{"compound": "TiB₂ (titanium diboride)", "space_group": "No. 191", "system": "Feᵢ diffusion", "method": "PBEsol on r²SCAN geometries", "remark": "not checked against measurements; may not be converged with the cell's size", "transition-state solution energy of Fe, highest saddle, vs. elemental bulk Fe [eV]": 7.67}